Calculations on MgBe2H6 (P-31m) with DFT-r2SCAN yield a bulk modulus of 72 GPa.
With DFT-r2SCAN, we obtain for Li2HfTiRhIrGeSi (R3m) a bulk modulus of 163 GPa.
Calculations on B4C3Ti5 (P-3m1, trigonal) with DFT-r2SCAN yield a bulk modulus of 256 GPa.
Calculations on TlIn3P4 (P-43m) with r2SCAN+rVV10 yield a bulk modulus of 67 GPa.
Calculations on CuNaO (Cmme, orthorhombic) with DFT-r2SCAN yield a bulk modulus of 62 GPa.
With r2SCAN+rVV10, we obtain for DyHS (P63/mmc, hexagonal) a bulk modulus of 104 GPa.
Calculations on As4Cs2P3Tl (Cc, monoclinic) with r2SCAN+rVV10 yield a bulk modulus of 12 GPa.
Calculations on Ba2Hg (I4/mmm) with DFT-PBEsol yield a bulk modulus of 18 GPa.
With r2SCAN+U, we obtain for LaMgVO5 (P21/c) a bulk modulus of 82 GPa.
With DFT-PBEsol, we obtain for CoNi4Ta2 (C2/m, monoclinic) a bulk modulus of 245 GPa.
Calculations on RbTaO3 (Pm-3m) with DFT-r2SCAN yield a bulk modulus of 205 GPa.
Calculations on CsHf2Zr4As3Te6 (C2/m) with DFT-PBEsol yield a bulk modulus of 28 GPa.
Calculations on Al3O6SrTl (P-43m, cubic) with DFT-r2SCAN yield a bulk modulus of 42 GPa.
With DFT-r2SCAN, we obtain for Cu13Al2SnS16 (Pmm2) a bulk modulus of 86 GPa.
Calculations on Be5SSe4 (P-4m2, tetragonal) with r2SCAN+rVV10 yield a bulk modulus of 85 GPa.
With DFT-r2SCAN, we obtain for BeCu2S4Si (I-42m, tetragonal) a bulk modulus of 94 GPa.